Ti₂V₄MoWSi₄ (space group Cm, no. 8) by AM05 (remark: doubtful: it includes the strain energy of another functional's geometry) => energy relative to the composition-weighted average of TiV₂WSi₂ and TiV₂MoSi₂ in their Amm2 forms 0.152 meV per atom